First-principles data

At the DD-PBE0 on HSE06 geometries level, a nearest-neighbor Al_{Zr}–W_{Hf} pair in ordered Hf₀.₅Zr₀.₅O₂ [Pc] (polar orthorhombic phase, Hf and Zr in alternate (001) planes, charge -3, spin 1, about C1 symmetry) shows a total net spin on aluminum atoms of 0.01 electrons, a total net spin on hafnium atoms of 0.05 electrons, a total net spin on oxygen atoms of 0.42 electrons, a total net spin on tungsten atoms of 1.57 electrons and a total net spin on zirconium atoms of -0.04 electrons.
According to r2SCAN ΔSCF on r2SCAN+rVV10 geometries, a C atom (in C5HF6O2; bonded to O and 2 C; one of 2 alike) of reacted hexafluoroacetylacetone (enol) (split into C5HF6O2 (on Hf) and H (on O)) on hydroxylated (001) face of monoclinic-phase HfO₂ bearing 7.6 bridging OH groups per square nanometer (coverage 0.95 per nm²) (remark: not checked against measurements; other products may be lower; less sure, as electrons probably drifted into a level that the hole pulls down) has a core-level C 1s binding-energy shift (relative to C bonded to O and 2 C in gaseous Hhfac, a mean over 2 such atoms) of -1.86 eV and a final-state (screening) part of the C 1s shift (relative to C bonded to O and 2 C in gaseous Hhfac, a mean over 2 such atoms) of -1.22 eV.